Simulation summary

Task: estimate the r²SCAN result for a Ti_Ni center in NiAl (nickel monoaluminide) (Pm-3m) (rich limits set by the pure elements or spontaneous vacancies, ignoring other compounds) (remark: not checked against measurements).
Answer: Ti impurity formation energy in the Ni-rich limit, referenced to bulk Ti 1.88 eV and Ti impurity formation energy in the Al-rich limit, referenced to bulk Ti 0.83 eV

Task: estimate the rev-vdW-DF2 on r2SCAN+rVV10 geometries result for the reaction S-S + HF → S-F + H-S of one molecule with one S-S bond in amorphous phase of GeS2 (lowest found in a search over such bonds) (remark: the same calculation in r2SCAN+rVV10 missed its lab check on reaction energies; a learned potential made the glass).
Answer: reaction energy relative to the gas-phase molecule and the pristine glass (negative = exothermic) 0.82 eV

Q: What does r²SCAN give for an In atom (bonded to 6 O; to 7 O without the defect; 3.52 Å from the defect) at an O vacancy (charge +2; the missing O was bonded to 3 In; nearest metals In at 2.1 Å, In at 2.5 Å, In at 3.3 Å, In at 3.4 Å and In at 3.5 Å) in In2O3 (amorphous) (remark: such values missed their lab check, which had only other elements; a learned potential made the glass; includes a lasting rearrangement of the glass)?
A: The ¹¹⁵In NQCC (C_Q) is -153 MHz and the asymmetry parameter η of the electric field gradient tensor is 0.86.

Q: What does optB88-vdW//rev-vdW-DF2 give for SiCl2OCH(CH3)2 adsorbate on the silicon-terminated (111) face of TiSi2 in the C54 structure (remark: the same calculation in rev-vdW-DF2 missed its lab check)?
A: The E_f vs. CH4(g), H2O(g), SiH4(g), HCl(g) and H2(g) is -1.77 eV.

Q: What does ωB97X-D3(BJ) give for the transition state of the gas-phase reaction CoCp(CO) + Si(NH2)4 → CoH(NHSi(NH2)3)Cp(CO) (triplet path; second reactant: a molecular model of an amino group; surface modeled: silicon nitride)?
A: The distance between the H and N atoms of the bond being broken is 1.75 angstrom, the H–N Mayer BO (bond being broken) is 0.17, the incipient Co–H bond distance is 1.46 angstrom, the Mayer bond order of the forming Co-H bond is 0.68, the incipient Co–N bond distance is 1.88 angstrom and the Mayer bond order of the forming Co-N bond is 0.82.

Task: estimate the ωB97M-V//ωB97X-D3(BJ) result for the gas-phase ion-pair formation e⁻ + InBr3(OMe2) → InBr2(OMe2)⁺ + Br⁻ + e⁻ (remark: not checked against measurements).
Answer: thermochemical threshold at 0 K 6.89 eV

Q: What does RPBE//rev-vdW-DF2 give for *RuO2 → *RuO + *O over Ru(0001) (remark: this method puts whole depositions too far uphill)?
A: The reaction energy with each species adsorbed separately is -0.72 eV.

Task: estimate the transition-state theory on optB88-vdW//r2SCAN+rVV10 result for iodoethane adsorbed on NH2/NH-terminated amorphous Si3N4 (4.3 NH2/nm², 4.3 NH/nm²) (1.16 nm² cell) (remark: not checked against measurements; one patch of a glass that a learned potential made; the slab has a lower form).
Answer: Arrhenius desorption activation energy of the intact molecule at 250 °C 0.55 eV, common logarithm of k_des in s⁻¹ for the molecularly adsorbed species leaving intact at 150 °C 9.9, common logarithm of k_des in s⁻¹ for the molecularly adsorbed species leaving intact at 250 °C 11.1, common logarithm of k_des in s⁻¹ for the molecularly adsorbed species leaving intact at 350 °C 12.0 and common logarithm of k_des in s⁻¹ for the molecularly adsorbed species leaving intact at 450 °C 12.6

Task: estimate the r²SCAN result for Zr4Al3 (P6/mmm) (remark: not checked against measurements).
Answer: ballistic conductance per unit area across the (0001) plane 0.494 ×10¹⁵ S/m², ballistic conductance per unit area across the (10-10) plane 0.340 ×10¹⁵ S/m², ballistic conductance per unit area across the (11-20) plane 0.337 ×10¹⁵ S/m², ballistic conductance per unit area across the (10-11) plane 0.477 ×10¹⁵ S/m² and orientation-averaged ballistic conductance per unit area 0.435 ×10¹⁵ S/m²

Task: estimate the PBEsol ΔSCF on r2SCAN+rVV10 geometries result for an O atom (in CO; bonded to C) of reacted CO (inserted into a surface Si-O bond) on dehydrated a-SiO2 surface carrying free OH groups (1.4 per nm²) alongside strained, exposed Si atoms (coverage 0.69 per nm²) (remark: its lab check passed, but had no case like this; one small patch, and a learned potential made the glass; the surface is metastable, as it has a lower form; other products may be lower).
Answer: O 1s core-level binding energy (CLBE, from the surface's pre-adsorption vacuum level, aligned to one measured peak) 538.12 eV and ΔBE(O 1s) vs. the substrate peak -0.06 eV

Task: estimate the rev-vdW-DF2 result for the reaction NO* → N* + O* on Si-terminated TaSi2(10-12) (remark: the surface itself rearranges).
Answer: breaking N-O bond distance at the TS 1.70 angstrom, magnitude of the imaginary frequency at the transition state in the rigid-slab approximation 359 cm-1, q_ads(TS), net Bader charge -2.13 e and zero-point energy contribution to the forward activation barrier -0.04 eV

Q: What does r²SCAN give for the (100) face of MoSi2 (moly disilicide) (I4/mmm) (C11b structure, 16.0 Å slab, relaxed in the 1×1 cell, cut between atomic planes 1.60 Å apart, with Mo and Si outermost on both sides)?
A: The E_vac − EF is 4.75 eV.
When MoSi2 (I4/mmm) is measured, the work function is 4.5 eV.